Compound & Space group & Method & Remark & Formation energy [eV per atom] \\
\hline
Hg2SnSiAs4 & I-42m & SevenNet-0 (machine-learned potential) & - & 0.00 \\
Ga$_2$Al$_3$P$_5$ & I-4m2 & GGA-PBEsol & - & -0.51 \\
Zn$_2$CdO$_3$ & Cmc2$_1$ & SevenNet-0+D3(BJ) (machine-learned potential) & - & -1.34 \\
SrNbNO$_2$ & I4cm & r²SCAN & - & -2.54 \\
barium metaniobate & P4/mmm & HSE & doubtful: it includes the strain energy of another functional's geometry & -2.89 \\
WMoCrC$_3$ & P-6 & r²SCAN & - & -0.08 \\
Ti6ZnTe2 & P-62m & HSE & - & -0.43 \\
Ni5InP & P4/mmm & vdW-DF2 & - & -0.20 \\
CdSnTeO$_6$ & P312 & r2SCAN+rVV10 & - & -1.48 \\
Y$_3$LuAl$_4$ & Im-3m & r2SCAN-L & - & -0.43 \\
Ti3TaGa2N2 & P3m1 & LDA & doubtful: it includes the strain energy of another functional's geometry & -1.31 \\
Sr$_2$OBr$_2$ & Ibam & LDA & doubtful: it includes the strain energy of another functional's geometry & -2.74 \\
CsNaMgO$_2$ & C2/c & GGA-PBEsol & - & -1.77 \\
AuCu$_2$In & P4/mmm & TPSS & doubtful: it includes the strain energy of another functional's geometry & -0.06 \\
Fe$_7$Co & R-3m & HSE & - & -0.10 \\
Sr$_2$La$_2$Ag$_2$SeS$_5$ & Cm & MS1 & doubtful: it includes the strain energy of another functional's geometry & -1.70 \\
BaCaNi & P2$_1$/m & HSE & - & -0.03 \\
YAgSSe & Cmm2 & r²SCAN & - & -1.51 \\
Ni$_6$Ga$_4$MgAl & I4/mmm & rMS-RPBEl & doubtful: it includes the strain energy of another functional's geometry & -0.42 \\
Sr2Ta2O7 & C2/m & HSE & - & -3.08 \\
Mg4AuCu3 & P4/mmm & HSE & doubtful: it includes the strain energy of another functional's geometry & -0.23 \\
Hf$_2$SnSTe$_4$Se & P1 & rev-vdW-DF2 & doubtful: it includes the strain energy of another functional's geometry & -0.76 \\
Ta3W5 & Cmmm & BLYP & doubtful: it includes the strain energy of another functional's geometry & -0.08 \\
Ti$_3$MoAl$_2$ & P-3m1 & GGA-PBEsol & - & -0.38 \\